{"formula": "IrLaCa2Ba", "sg": "P4/mmm, #123", "case": "fixed BaCa2LaNi cell", "xc": "PBEsol", "density of states within about 0.2 eV of the Fermi level [states/eV per atom]": 0.815, "Drude plasma energy (mean over directions) [eV]": 2.905, "Drude plasma energy (in the basal plane) [eV]": 3.000, "Drude plasma energy (along c) [eV]": 2.704, "resistivity times mean free path, ρλ (mean over directions) [10⁻¹⁶ Ω m²]": 23.00, "resistivity times mean free path, ρλ (in the basal plane) [10⁻¹⁶ Ω m²]": 21.48}
{"formula": "InV2", "sg": "I4/mmm, #139", "case": "(001) biaxial strain, ε∥ = -3%, ε⊥ = 0", "xc": "LDA", "density of states within about 0.2 eV of the Fermi level [states/eV per atom]": 0.649, "mean Fermi velocity [10⁵ m/s]": 3.693, "energy relative to the unstrained cell [meV/atom]": 36.69, "mean in-plane stress, positive in tension [GPa]": -13.68}
{"formula": "BaAg2SnO4", "sg": "I222", "xc": "PBEsol", "density of states within about 0.2 eV of the Fermi level [states/eV per atom]": 0.054, "shear modulus (Hill average) [GPa]": 20.71, "Young's modulus (Hill average) [GPa]": 56.68, "Poisson's ratio (Hill average)": 0.368, "longitudinal speed of sound in a polycrystal [km/s]": 3.809, "transverse speed of sound in a polycrystal [km/s]": 1.740}
{"formula": "L12 Mn3Ge", "sg": "Pm-3m, #221", "xc": "r2SCAN", "remark": "doubtful", "density of states within about 0.2 eV of the Fermi level [states/eV per atom]": 0.610, "mean Fermi velocity [10⁵ m/s]": 2.890, "spin polarisation near the Fermi level [%]": -42.61}
{"formula": "AuNi5", "sg": "P4/mmm, #123", "xc": "r2SCAN+rVV10", "density of states within about 0.2 eV of the Fermi level [states/eV per atom]": 1.206, "spin polarisation near the Fermi level [%]": -73.70, "largest spin moment on one atom [μB]": 0.801}
{"formula": "YLa3O", "sg": "Pm-3m, #221", "case": "at 0.5 GPa", "xc": "PBEsol+SOC", "density of states within about 0.2 eV of the Fermi level [states/eV per atom]": 0.826}
{"formula": "IrPtGeSi", "sg": "Pmc21", "xc": "PBEsol", "density of states within about 0.2 eV of the Fermi level [states/eV per atom]": 0.145, "shear modulus (Hill average) [GPa]": 89.98, "Young's modulus (Hill average) [GPa]": 233.4, "Poisson's ratio (Hill average)": 0.297, "longitudinal speed of sound in a polycrystal [km/s]": 4.828, "transverse speed of sound in a polycrystal [km/s]": 2.594}
{"formula": "ZnAgCu", "sg": "I4mm", "xc": "PBEsol", "density of states within about 0.2 eV of the Fermi level [states/eV per atom]": 0.255, "shear modulus (Hill average) [GPa]": 34.62, "Young's modulus (Hill average) [GPa]": 95.39, "Drude plasma energy (mean over directions) [eV]": 8.815, "Drude plasma energy (in the basal plane) [eV]": 9.154, "Drude plasma energy (along c) [eV]": 8.095}
{"formula": "Pt2Ru4NbTa", "sg": "I4/mmm, #139", "xc": "r2SCAN", "density of states within about 0.2 eV of the Fermi level [states/eV per atom]": 0.730}
{"formula": "CuV", "sg": "Pm-3m, #221", "xc": "r2SCAN", "density of states within about 0.2 eV of the Fermi level [states/eV per atom]": 0.780, "mean Fermi velocity [10⁵ m/s]": 2.137}
{"formula": "α-Ti", "sg": "P63/mmc", "case": "+3% shear strain between [11-20] and [1-100]", "xc": "SCAN", "density of states within about 0.2 eV of the Fermi level [states/eV per atom]": 0.985, "mean Fermi velocity [10⁵ m/s]": 3.030, "energy relative to the unstrained cell [meV/atom]": 2.915, "shear stress [GPa]": 1.506}
{"formula": "LaInSiSn", "sg": "Pmmm, #47", "xc": "PBEsol", "density of states within about 0.2 eV of the Fermi level [states/eV per atom]": 0.508, "mean Fermi velocity [10⁵ m/s]": 6.920, "shear modulus (Hill average) [GPa]": 37.20, "Young's modulus (Hill average) [GPa]": 94.51, "Drude plasma energy (mean over directions) [eV]": 6.646, "resistivity times mean free path, ρλ (mean over directions) [10⁻¹⁶ Ω m²]": 10.69}
{"formula": "Zn2AuLaGe", "sg": "Imm2, #44", "xc": "r2SCAN-L", "density of states within about 0.2 eV of the Fermi level [states/eV per atom]": 0.351}
{"formula": "Rh2Al3", "sg": "P-3m1, #164", "xc": "HSE06", "density of states within about 0.2 eV of the Fermi level [states/eV per atom]": 0.486}
{"formula": "Ga3Rh2Pd", "sg": "P4/mmm, #123", "xc": "rSCAN", "density of states within about 0.2 eV of the Fermi level [states/eV per atom]": 0.355}
{"formula": "MnW2Se4Te2", "sg": "P3m1, #156", "xc": "HSE06", "remark": "not the ground state", "density of states within about 0.2 eV of the Fermi level [states/eV per atom]": 0.119, "spin polarisation near the Fermi level [%]": 25.62, "largest spin moment on one atom [μB]": 3.859}
{"formula": "GaCoF6", "sg": "R-3", "xc": "HLE17", "density of states within about 0.2 eV of the Fermi level [states/eV per atom]": 0.959, "spin polarisation near the Fermi level [%]": -100, "largest spin moment on one atom [μB]": 3.097}
{"formula": "W3Ta2Mo", "sg": "P2/m, #10", "xc": "PBEsol", "density of states within about 0.2 eV of the Fermi level [states/eV per atom]": 0.466, "shear modulus (Hill average) [GPa]": 117.6, "Young's modulus (Hill average) [GPa]": 309.2, "Drude plasma energy (mean over directions) [eV]": 7.011, "resistivity times mean free path, ρλ (mean over directions) [10⁻¹⁶ Ω m²]": 8.780, "Poisson's ratio (Hill average)": 0.315}
{"formula": "Pt5TiP", "sg": "P4/mmm, #123", "xc": "TPSS", "density of states within about 0.2 eV of the Fermi level [states/eV per atom]": 0.615}
{"formula": "BiPdOs", "sg": "F-43m, #216", "xc": "optB88-vdW", "density of states within about 0.2 eV of the Fermi level [states/eV per atom]": 0.729, "mean Fermi velocity [10⁵ m/s]": 4.816, "shear modulus (Hill average) [GPa]": 13.11, "Young's modulus (Hill average) [GPa]": 37.98, "elastic constant C11 [GPa]": 130.4, "elastic constant C12 [GPa]": 117.8}
{"formula": "AuCaB", "sg": "P-6m2, #187", "xc": "rVV10", "density of states within about 0.2 eV of the Fermi level [states/eV per atom]": 0.651}
{"formula": "Au4Ti", "sg": "I4/m, #87", "case": "under biaxial strain of +2.4% in the (110) plane", "xc": "HSE06", "remark": "doubtful: the average over energy may be far from the value at the Fermi level itself, and can even change the other way", "density of states within about 0.2 eV of the Fermi level [states/eV per atom]": 0.389}
{"formula": "ZrSi2CGe2", "sg": "Imm2, #44", "case": "under biaxial strain of +3% in the (100) plane", "xc": "v2-sregTM", "density of states within about 0.2 eV of the Fermi level [states/eV per atom]": 0.316}
{"formula": "ScNbW4", "sg": "F-43m", "case": "on the lattice of ScZrW4", "xc": "PBEsol", "density of states within about 0.2 eV of the Fermi level [states/eV per atom]": 0.402, "Drude plasma energy (mean over directions) [eV]": 4.343, "resistivity times mean free path, ρλ (mean over directions) [10⁻¹⁶ Ω m²]": 17.03}
{"formula": "WZr4", "sg": "I4/m, #87", "case": "fixed Ti4W cell", "xc": "r2SCAN+rVV10", "density of states within about 0.2 eV of the Fermi level [states/eV per atom]": 1.014}
{"formula": "TaNi", "sg": "P4/nmm, #129", "xc": "PBEsol", "density of states within about 0.2 eV of the Fermi level [states/eV per atom]": 0.531, "mean Fermi velocity [10⁵ m/s]": 4.259, "shear modulus (Hill average) [GPa]": 87.11, "Young's modulus (Hill average) [GPa]": 232.1, "elastic constant C11 [GPa]": 299.0, "elastic constant C12 [GPa]": 205.1}
{"formula": "Zr3In", "sg": "I4/mmm, #139", "xc": "r2SCAN", "density of states within about 0.2 eV of the Fermi level [states/eV per atom]": 0.841, "mean Fermi velocity [10⁵ m/s]": 3.328, "Drude plasma energy (mean over directions) [eV]": 3.734, "Drude plasma energy (in the basal plane) [eV]": 4.258, "Drude plasma energy (along c) [eV]": 2.360, "resistivity times mean free path, ρλ (mean over directions) [10⁻¹⁶ Ω m²]": 14.14}
{"formula": "Ag2ScSb", "sg": "P4/mmm, #123", "xc": "PBEsol", "density of states within about 0.2 eV of the Fermi level [states/eV per atom]": 0.352, "mean Fermi velocity [10⁵ m/s]": 5.410, "shear modulus (Hill average) [GPa]": 35.81, "Young's modulus (Hill average) [GPa]": 95.03, "elastic constant C11 [GPa]": 137.6, "elastic constant C12 [GPa]": 94.28}
{"formula": "Ni4RhTa", "sg": "F-43m, #216", "case": "under biaxial strain of +1.5% in the (001) plane", "xc": "HSE06", "density of states within about 0.2 eV of the Fermi level [states/eV per atom]": 0.633, "energy relative to the unstrained cell [meV/atom]": 6.608, "mean in-plane stress, positive in tension [GPa]": 5.869}
{"formula": "SbTe5", "sg": "P2/m, #10", "case": "(001) biaxial strain, ε∥ = +3%, ε⊥ = 0", "xc": "r2SCAN", "density of states within about 0.2 eV of the Fermi level [states/eV per atom]": 0.480, "energy relative to the unstrained cell [meV/atom]": 13.05, "mean in-plane stress, positive in tension [GPa]": 1.911}
{"formula": "PbSn2Si5", "sg": "P-42m, #111", "xc": "PBEsol", "density of states within about 0.2 eV of the Fermi level [states/eV per atom]": 0.024}
{"formula": "Sb", "sg": "I4/mmm, #139", "xc": "r2SCAN", "remark": "doubtful: it relaxed to a cell whose proportions differ from the given one's by over 8%", "density of states within about 0.2 eV of the Fermi level [states/eV per atom]": 0.639, "mean Fermi velocity [10⁵ m/s]": 14.52}